First-principles data

GaAl4As5 [Imm2] | LDA | hole mass (harmonic mean over directions): 0.206 m_e | shear modulus (Hill average): 41.66 GPa | Young's modulus (Hill average): 105.5 GPa | Poisson's ratio (Hill average): 0.266 | Vickers hardness (empirical estimate): 6.290 GPa